Calculated properties

* InSbTe3 [No. 35]: HSE06+D3(BJ) density of states within about 0.4 eV of the Fermi level 0.261 states/eV per atom
* manganese iridium copper germanide MnIr4CuGe2 [No. 123]: GAM (remark: not the ground state) density of states within about 0.4 eV of the Fermi level 0.321 states/eV per atom, largest spin moment on one atom 3.851 μB
* scandium indium sulfide ScIn2S4 [No. 74], strained +4.5% in shear between [100] and [001]: TM density of states within about 0.4 eV of the Fermi level 0.409 states/eV per atom
* niobium palladium silicide NbPdSi [No. 62]: HISS density of states within about 0.4 eV of the Fermi level 0.395 states/eV per atom
* GaIn5N5As [No. 8], (001) in-plane biaxial strain of +1%: optPBE-vdW density of states within about 0.4 eV of the Fermi level 0.070 states/eV per atom
* vanadium tin platinum telluride VSn2PtTe8 [No. 164]: LDA density of states within about 0.4 eV of the Fermi level 0.621 states/eV per atom, spin polarisation near the Fermi level 32.31 %, largest spin moment on one atom 1.570 μB
* BaSrIrO4 [Cmmm]: r2SCAN (remark: doubtful: the cells may be in different spin or electronic states, so their differences needn't come from the stated change) density of states within about 0.4 eV of the Fermi level 0.451 states/eV per atom
* V2RuIrRh8 intermetallic [No. 12]: HSE12s density of states within about 0.4 eV of the Fermi level 0.597 states/eV per atom
* barium titanium aluminum oxide Ba3TiAl2O9 [No. 164], lattice fixed to that of Sr3TiAl2O9: GAM density of states within about 0.4 eV of the Fermi level 0.714 states/eV per atom
* NbSe2 [P63/mmc], -1% biaxial strain in the (0001) plane: rev-vdW-DF2 density of states within about 0.4 eV of the Fermi level 0.608 states/eV per atom, energy relative to the unstrained cell 2.480 meV/atom, mean in-plane stress, positive in tension -1.847 GPa
* indium copper selenide InCuSe [No. 166]: N12 (remark: doubtful: the k-mesh, or the interpolation on it, may be too coarse) density of states within about 0.4 eV of the Fermi level 0.351 states/eV per atom
* TiMo3S2Se6 [P3m1]: rev-vdW-DF2 density of states within about 0.4 eV of the Fermi level 0.169 states/eV per atom
* gold tin antimonide AuSnSb [No. 216]: revTPSS (remark: doubtful) density of states within about 0.4 eV of the Fermi level 0.346 states/eV per atom
* silver(II) hexafluoroantimonate [No. 2]: r²SCAN+D3(BJ) (remark: doubtful: the average over energy may be far from the value at the Fermi level itself, and can even change the other way) density of states within about 0.4 eV of the Fermi level 0.209 states/eV per atom
* MnRhCoAl intermetallic [No. 215]: PBEsol density of states within about 0.4 eV of the Fermi level 0.690 states/eV per atom, spin polarisation near the Fermi level 65.03 %, shear modulus (Hill average) 97.34 GPa, Young's modulus (Hill average) 251.7 GPa, highest zone-centre vibration of the computed cell 370.6 cm⁻¹, largest spin moment on one atom 3.242 μB
* lithium magnesium nickel hydride Li2MgNi3H9 [No. 164], (0001) in-plane biaxial strain of +3%: HSE06 density of states within about 0.4 eV of the Fermi level 0.111 states/eV per atom
* TiWAl10 intermetallic [No. 149], (0001) in-plane biaxial strain of +1%: SCAN+rVV10 density of states within about 0.4 eV of the Fermi level 0.355 states/eV per atom, spin polarisation near the Fermi level -29.67 %
* Nb3Mn5Co3Zn intermetallic [No. 156]: LDA density of states within about 0.4 eV of the Fermi level 1.215 states/eV per atom, largest spin moment on one atom 0.000 μB
* vanadium titanium carbide VTi5C6 [No. 12], (100) in-plane biaxial strain of +1.5%: r2SCAN density of states within about 0.4 eV of the Fermi level 0.246 states/eV per atom, energy relative to the unstrained cell 8.034 meV/atom, mean in-plane stress, positive in tension 8.658 GPa
* Hf4Se7Te [No. 156], lattice fixed to that of Pt4Se7Te: optB88-vdW density of states within about 0.4 eV of the Fermi level 0.194 states/eV per atom
* AgCuHgGeSe4 [Ama2]: r2SCAN density of states within about 0.4 eV of the Fermi level 0.390 states/eV per atom, energy relative to the I-4 order 81.88 meV/atom
* Co6Ta7 mu phase: r2SCAN density of states within about 0.4 eV of the Fermi level 0.973 states/eV per atom
* Ti2Zr2Si3GeTe4 [No. 5]: HSE06 density of states within about 0.4 eV of the Fermi level 0.163 states/eV per atom
* ZrCr2Pd9 intermetallic [No. 123]: TASK density of states within about 0.4 eV of the Fermi level 0.838 states/eV per atom, spin polarisation near the Fermi level 40.68 %, largest spin moment on one atom 3.770 μB
* nickel cobalt silicide Ni6CoSi7 [No. 123], (100) in-plane biaxial strain of -1.5%: MGGAC density of states within about 0.4 eV of the Fermi level 0.318 states/eV per atom
* Ni2GeSe4 [No. 227]: TASK density of states within about 0.4 eV of the Fermi level 0.663 states/eV per atom
* vanadium tungsten oxide VWO4 [No. 31]: PBEsol density of states within about 0.4 eV of the Fermi level 0.460 states/eV per atom, spin polarisation near the Fermi level 33.40 %, shear modulus (Hill average) 54.77 GPa, Young's modulus (Hill average) 139.6 GPa, largest spin moment on one atom 1.148 μB, Poisson's ratio (Hill average) 0.274
* tungsten tin platinum sulfide WSn2PtS8 [No. 10]: HSE06 density of states within about 0.4 eV of the Fermi level 0.158 states/eV per atom
* niobium tungsten vanadium oxide Nb2WVO8 [No. 65]: r2SCAN (remark: not the ground state) density of states within about 0.4 eV of the Fermi level 0.438 states/eV per atom, spin polarisation near the Fermi level 2.04 %
* NbAs2 [Pa-3]: LDA density of states within about 0.4 eV of the Fermi level 1.314 states/eV per atom
* AgAu5In4Sb4 [P-1], +1.5% biaxial strain in the (100) plane, other dimensions held: PBEsol density of states within about 0.4 eV of the Fermi level 0.393 states/eV per atom, energy relative to the unstrained cell 5.450 meV/atom, mean in-plane stress, positive in tension 2.393 GPa
* ZrW2 intermetallic [No. 194]: r²SCAN+SOC density of states within about 0.4 eV of the Fermi level 0.559 states/eV per atom